At the HSE06 ΔSCF on r2SCAN geometries level, boron replacing carbon complexed with a vacancy on the silicon sublattice (B<sub>C</sub>–V<sub>Si</sub>) in 4H-SiC (4H polytype, charge -3, on the Si site with 4 C at 1.88 to 1.89 Å and the C site with 4 Si at 1.88 to 1.90 Å, atom: C with 3 Si at 1.78 to 1.80 Å, 2.0 Å from the defect) (remark: such values missed their lab check) shows a C 1s binding energy shift with respect to the corresponding site in the pristine bulk of -2.91 eV and a C 1s XPS chemical shift vs. the mean of all carbon sites in the defect-free crystal of -2.94 eV. According to transition-state theory on rev-vdW-DF2//r2SCAN+rVV10, the reaction In(CH3)3(g) + H* → In(CH3)2* + CH4(g) (exchange with a surface group; the molecule's C atom bonds to the surface group's H atom, and the rest of the molecule stays on the surface) at a surface P atom on In<sub>0.5</sub>Ga<sub>0.5</sub>P(001)-(2×2), H-covered (one H atom per surface dimer, 1.28 nm² supercell) (remark: not checked against measurements; one random arrangement of the alloy) has a base-10 logarithm of the per-site rate (s⁻¹, per free site) of barrier crossing from the gas at 1 Torr and 400 °C of 0.7, a base-10 logarithm of the per-site rate (s⁻¹, per free site) of barrier crossing from the gas at 1 Torr and 550 °C of 0.6, a base-10 logarithm of the per-site rate (s⁻¹, per free site) of barrier crossing from the gas at 1 Torr and 700 °C of 0.6, a log10(k/s⁻¹) from the adsorbed state at 400 °C of 7.0, a log10(k/s⁻¹) from the adsorbed state at 550 °C of 8.0 and a log10(k/s⁻¹) from the adsorbed state at 700 °C of 8.7. According to r2SCAN+rVV10, the reaction Si-O + HBr → Si-Br + H-O of one molecule with one Si-O bond in OSG network (SiCOH) of composition Si<sub>22</sub>C<sub>22</sub>O<sub>33</sub>H<sub>66</sub> with as many CH3 groups as silicon atoms (scissile bond 1.65 Å, one site picked for low product energy, Si reaction center bound to 3 O and 1 C, departing O bound to 2 Si at 128° from the scissile bond) (remark: not checked against measurements; the glass is a bond-switching model) has a ΔE(free molecule + empty glass → pre-reaction complex) of -0.19 eV. According to r2SCAN+rVV10, the ligand transfer F* + TiCl4 → Cl* + TiFCl3, which hands Cl to a top Ga atom (originally bonded to 3 F and 2 O; already with 1 Cl in place of as many F) on fluorinated β-Ga2O3(010), with 11.6 F per nm² (1.37 nm² cell) (remark: the surface is metastable, as it has a lower form) has a QTAIM charge of the reacting F atom in the transition state of -0.73 e, a QTAIM charge of the reacting Ti atom in the transition state of 2.21 e and a QTAIM charge of the reacting Cl atom in the transition state of -0.60 e. At the r2SCAN+rVV10 level, individual Li atom on a free-standing 1H-WS<sub>2</sub> membrane with a hole of one W atom and the six S atoms bonded to it (remark: not checked against measurements; the empty opening is metastable; leaving the opening costs more) shows an energy barrier for passing through the monolayer from the landing site of 0.02 eV. According to optB88-vdW//r2SCAN+rVV10, tricarbonyl(trimethylenemethane)ruthenium adsorbed on a full inhibitor layer of dichlorodimethylsilane (bound by SiMe2Cl2 + H* → SiC2H6Cl* + HCl; 2.6 per nm²), less one molecule per cell, on amorphous Si3N4 with 4.3 NH2 and 4.3 NH per nm² (1.16 nm² cell) (remark: not checked against measurements; one patch of a glass that a learned potential made; the slab has a lower form) has a molecular adsorption energy, E(surface + molecule) − E(surface) − E(molecule) of -0.80 eV. According to scalar-relativistic r2SCAN, an isolated system of one neutral carbon atom and one neutral niobium atom (state: lowest found, energy reference: free atoms) (remark: not checked against measurements) has a V(r = 0.9 Å) of 59.68 eV, a V(r = 1 Å) of 32.89 eV, a V(r = 1.1 Å) of 16.51 eV, a V(r = 1.2 Å) of 6.831 eV, a V(r = 1.3 Å) of 1.115 eV and a V(r = 1.4 Å) of -2.200 eV. According to PBE0-D3(BJ), the gas-phase reaction P(OH) → P + OH (remark: not checked against measurements) has a bond dissociation enthalpy, ΔH_298 of 368.3 kJ/mol and a molar reaction entropy Δ_rS_m at 298 K and 1 bar of 104 J/(mol K). At the r2SCAN + Landauer transport level, the fcc Cu(111) / about 10 Å of melt-quenched Ta2N / fcc Cu(111) junction (mean of 3 small samples, listed from the bottom up, close-packed rows parallel, the two leads twinned) (remark: this method missed its lab check on sharp joins of pure metals; a learned potential made the glass) shows a Sharvin-corrected specific resistance of 2.77 fΩ m². At the ωB97M-V//ωB97X-D3(BJ) level, gaseous ZrFCl3 (name: trichlorofluorozirconium) shows a Zr 4d character of the added electron's orbital in the geometry-optimised anion of 68 %, a Zr 5s character of the added electron's orbital in the geometry-optimised anion of 12 %, a Cl 3p character of the added electron's orbital in the geometry-optimised anion of 10 %, an excess-electron orbital weight outside the occupied free-atom shells (relaxed anion) of 7 % and a r.m.s. radius of the attached electron's orbital in the geometry-optimised anion of 1.6 angstrom. According to ωB97M-V//PBE0-D3(BJ), the gas-phase reaction Zn(C2H5)(dmap) → ZnH(C2H5) + CH3N(CH3)CH2C(CH3)O (dmap: 1-dimethylamino-2-propoxide) (remark: this method missed its lab check on main-group barriers; the saddle lies below the separated products) has an activation enthalpy at 298 K (one step) of 142.9 kJ/mol. According to HSE06, t-ZrO<sub>2</sub>:Co (P42/nmc) with 6.25% Co on the cation sublattice and 3.12% charge-compensating V_O on the O sublattice (stress-free, Zr<sub>30</sub>Co<sub>2</sub>O<sub>62</sub> SQS supercell, one configuration) (remark: not checked against measurements) has a calculated band gap (counting any defect levels) of 4.68 eV. At the transition-state theory on optB88-vdW//r2SCAN+rVV10 level, the reaction [C4H9S]* + MoO2Br2 → Br* + [C4H9S]MoO2Br at a full inhibitor layer of butanethiol (bound by BuSH → C4H9S* + ½ H2; 5.6 per nm²) on clean TiN(100) (1.78 nm² supercell, gas pressure 10 Pa) (remark: not checked against measurements; from a constrained structure, not a true saddle; the reference layer relaxed to a lower form; the top may be a constrained point on the way into the layer; with estimated vibrations) shows a log10(k/s⁻¹) from the adsorbed state at 400 °C of -2.1. According to HSE06 ΔSCF on r2SCAN+rVV10 geometries, a surface Hf atom (bonded to 6 O, and to N of the adsorbate; 1.5 Å below the adsorbate-free surface's top heavy atom) beside intact adsorbed SiMe2(NMe2)2 on hydroxylated (-111) surface of monoclinic HfO<sub>2</sub> with 2.3 terminal and 2.3 bridging OH groups per nm² (adsorption density 0.76 nm⁻²) (remark: its lab check passed, but had no case like this; less sure for a transition metal in a compound) has a Hf 4f7/2 binding energy shift relative to the substrate peak of 0.27 eV. At the PBEsol ΔSCF on r2SCAN+rVV10 geometries level, an N atom (in C12H34N4Zr; bonded to H, 2 C and Zr; donating an H bond to O) of reacted Zr(NEtMe)4 (turned into C12H34N4Zr (with H2 from the slab, on O)) on α-cristobalite SiO2(101) with 4.9 single silanols per nm² (coverage 0.61 per nm²) (remark: its lab check passed, but had no case like this; other products may be lower) shows a binding energy E<sub>b</sub> of the nitrogen 1s level with respect to the vacuum level of the surface without adsorbates (calibrated to one measured line) of 404.94 eV. According to r²SCAN, an adatom of palladium on the Pd–Si-terminated (10-10) facet of Pd<sub>2</sub>Si in the Fe<sub>2</sub>P structure (most stable bulk-truncated termination) (remark: not checked against measurements; the vibrations may not be converged with the k-points; the crystal distorts easily, so it may depend on the cell; may be far off, as the crystal is nearly unstable) has a harmonic TST attempt frequency for the [001] hop of 0.42 THz. At the HSE06 on r2SCAN+rVV10 geometries level, wurtzite GaN with In on 33.3% of the cation sites (stress-free, one quasi-random Ga32In16N48 cell, lowest unconstrained path found for polarization reversal in 48 formula units) shows a calculated band gap (at the transition state) of 1.99 eV. According to HSE06 on r2SCAN geometries, an In atom (bonded to 5 O at 2.06 to 2.17 Å) in amorphous In-Ga-Zn-O (In:Ga:Zn = 3:1:2) (quenched sample no. 6, free of defects) (remark: such values missed their lab check, which had only other elements; a learned potential made the glass) has a ¹¹⁵In NMR quadrupolar coupling parameter C_Q of 123 MHz. According to r2SCAN+rVV10//rev-vdW-DF2, the elementary step Al(N(CH<sub>3</sub>)<sub>2</sub>)2* + TiF<sub>4</sub>* → Al(N(CH<sub>3</sub>)<sub>2</sub>)2F* + TiF<sub>3</sub>* over Al<sub>3</sub>Ti(110) with Al termination (remark: the same calculation in rev-vdW-DF2 missed its lab check) has a reaction barrier referenced to the separately adsorbed reactants of 0.59 eV. According to r²SCAN, substitutional Al on the Rh site at the 52.2° Σ75 (3 -4 0)/(2 -11 10) asymmetric grain boundary in CsCl-type RhAl (6.01 antisite defects per nm², lowest-energy structure found) (remark: not checked against measurements) has a segregation energy averaged over the antisite atoms (from a substitutional site in bulk RhAl, negative = favourable) of -1.86 eV. At the r2SCAN+rVV10 level, the reaction Hf(NMe2)4 → Hf(NMe2)3* + NMe2* (Hf(NMe2)4 = tetrakis(dimethylamido)hafnium) at a full inhibitor layer of iodoethane (bound by EtI → C2H4* + I* + ½ H2; 2.7 per nm²), less one molecule per cell, on bare W(110) (1.48 nm² cell) (remark: not checked against measurements; from a constrained structure, not a true saddle; the inhibitors move aside, over an unknown barrier; the reference layer relaxed to a lower form) shows a ΔE‡ relative to the separated reactants of -0.23 eV, an activation barrier relative to the adsorbed state of 0.83 eV and a shift of the transition-state energy by the inhibitor, inhibited less uninhibited surface, each at its best site of 3.36 eV. At the rev-vdW-DF2//r2SCAN+rVV10 level, the etch step HF(g) → F (on 2 Cu) + H (on 2 Cu) (HF breaking its H-F bond) on clean Cu(100) (surface unit cell of 1.01 nm²) (remark: not checked against measurements) shows an energy of adsorption before the reaction step (negative if bound) of -0.15 eV and an energy of the product relative to the separated reactants of -0.35 eV. According to r2SCAN+rVV10, Ti(C5Me5)(OMe)3 adsorbed on hydroxylated α-Al2O3(0001), with 15.3 bridging OH per nm² (molecular adsorption, coverage 0.73 nm⁻²) has a distortion energy of the surface on adsorption of 0.05 eV, a deformation energy of the adsorbate of 0.07 eV, an interaction energy between the deformed adsorbate and the deformed surface of -1.23 eV and an E<sub>c</sub>^nl contribution to E<sub>ads</sub> of -0.67 eV. According to r²SCAN, zinc blende InAs in F-43m, no. 216 (remark: the host's gap nearly or wholly closes in this functional) has an In–As bond-stretching force constant (4 nearest As neighbours) of 5.2 eV/Å². According to r²SCAN, an ordered alloy with nitrogen at a site fraction x = 1/16 on the carbon sublattice of C in Fd-3m, no. 227 (C<sub>15</sub>N (R3m), uncharged cell, pure shear stress on (111) along [11-2], other stresses zero) (remark: the cell distorts with no load, and only one orientation of that was followed) has a net magnetic moment of the 16-atom cell under a shear strain of 8.8% of 0.61 μ_B and a net magnetic moment of the 16-atom cell under a shear strain of 9.6% of 0.00 μ_B. At the LDA on r2SCAN+rVV10 geometries level, a P4mm BaTiO<sub>3</sub>(001) slab between two VO<sub>2</sub>-terminated SrVO<sub>3</sub>(001) electrodes held at the same potential (film: 17 cation layers, termination: BaO, electrodes: SrVO<sub>3</sub> (cubic perovskite) strained to the film, model: abrupt single-domain) (remark: not checked against measurements; carriers spilled into the film in r2SCAN+rVV10, so barriers and fields reflect a pinned band edge, not the interface) shows an internal electric field along the film normal (positive along the polarization) of -1.7 MV/cm. At the ωB97M-V//ωB97X-D3(BJ) level, the gas-phase dissociation SnF(OH)2 → Sn(OH)2 + F (remark: not checked against measurements) shows a bond dissociation energy (BDE) at 0 K of 2.88 eV. At the HSE06 level, substitutional tin complexed with the silicon self-interstitial (Sn<sub>Si</sub>–Si<sub>i</sub>) in diamond cubic Si in Fd-3m, no. 227 (charge +1, spin 1/2, about Cs symmetry, nucleus: Si with 5 Si at 2.34 to 2.45 Å, 2.44 Å from the atom with the most spin) (remark: this charge is never the stable one; the isotropic part lacks core polarization) shows a ²⁹Si isotropic hf coupling (A<sub>xx</sub> + A<sub>yy</sub> + A<sub>zz</sub>)/3 of -46.8 MHz and a ²⁹Si anisotropic HFCC A<sub>aniso</sub> (A∥ = A<sub>iso</sub> + 2A_aniso) of -3.05 MHz. According to LAK on r2SCAN geometries, an O atom (neighbours Ga at 1.84 Å (which has 4 O), Ga at 1.87 Å (5 O), Zn at 2.08 Å (4 O), Zn at 2.17 Å (5 O); 2.47 Å from the defect) at an O vacancy (charge +2; the missing O was bonded to 3 Ga; nearest metals Ga at 2.4 Å, Ga at 2.5 Å, Ga at 2.6 Å, Ga at 2.8 Å and Zn at 3.0 Å) in amorphous GaZnO_x (Ga/Zn = 2/1) (remark: such values missed their lab check; a learned potential made the glass; includes a lasting rearrangement of the glass) has a ¹⁷O quadrupolar coupling constant C_Q of 3.06 MHz and a η (EFG) of 0.24. At the r²SCAN level, an O atom (bonded to 1 Ga and 2 Zn; 2.74 Å from the defect) at an O vacancy holding one H (charge +1; as H on metal; the missing O was bonded to 1 Ga and 3 Zn; nearest metals Ga at 1.8 Å, Zn at 2.1 Å, Zn at 2.3 Å, Zn at 2.8 Å and Zn at 2.9 Å) in melt-quenched amorphous InGaZnO<sub>4</sub> (quench rate 270 K/ps) (remark: not checked against measurements; a learned potential made the glass; without the cell's charged background, about 0.2 eV higher per unit of positive charge; with the core hole its sign may differ) shows an initial-state oxygen 1s core-electron binding energy minus its mean value in the film without defects of -0.29 eV and an O 1s BE shift (initial state only, same atom, defective minus pristine) of 0.23 eV. At the ωB97M-V//ωB97X-D3(BJ) level, the gas-phase dissociative ionization e⁻ + SnH2(vinyl) → SnH(vinyl) + H⁺ + 2 e⁻ (remark: not checked against measurements) shows a 0 K thermochemical limit for the reaction of 15.38 eV. According to PBEsol, the Σ13(510)[001] STGB in bcc Nb (remark: the same calculation in r2SCAN missed its lab check) has a grain boundary energy per unit area of 1.162 J/m2.